First-principles data

| crystal | system | functional | remark | result |
|---|---|---|---|---|
| Si(001)-(2×1)-Cl surface with the in-plane lattice strained −1.5% from its unstrained value | reaction SiCl2(g) + Cl* → SiCl3* (insertion in a surface bond) at a surface Si atom, 2.29 nm² slab cell | r2SCAN+rVV10 | - | transition-state interatomic distance of the Si–Si bond made in the reaction 2.72 Å; transition-state interatomic distance of the Si–Cl bond made in the reaction 2.47 Å; d(Si–Cl) at the TS (bond cleaved) 2.23 Å; lower bound on the TS imaginary frequency 96 cm^-1 |
| a-HfO2 with a surface OH coverage of 6.7 per nm² | MoCl5 adsorbed on a full inhibitor layer of acetic acid (bound by AcOH + OH* → C2H3O2* + H2O; 6.7 per nm²), 1.19 nm² periodic slab, gas held at 10 Pa | transition-state theory on HSE06-D3(BJ)//r2SCAN+rVV10 | not checked against measurements; one patch of a glass that a learned potential made; with estimated vibrations | lg θeq for molecular adsorption at 400 °C, with no reactions considered -4.9 |
| a free-standing (110) film of 4 cation layers cut from non-polar orthorhombic (Pbcn) Hf0.5Zr0.5O2 | indexed on a 5.0 × 5.7 × 5.2 Å cell, Hf and Zr in alternate planes, bare | PBEsol on r2SCAN+rVV10 geometries | not checked against measurements | specific surface energy (mean of both faces) 1.41 J/m^2; total energy relative to the bulk m-phase (P21/c) 578.2 meV per cation; bulk energy difference ΔE, parent phase minus monoclinic (P21/c) phase 146.6 meV per cation; magnitude of the vacuum-level step across the film 0.00 eV |
| gaseous B(CF3)3 | name: tris(trifluoromethyl)borane | ωB97X-D3(BJ) | - | q_Hirshfeld(B) 0.18 e; Hirshfeld charge on each trifluoromethyl ligand -0.06 e |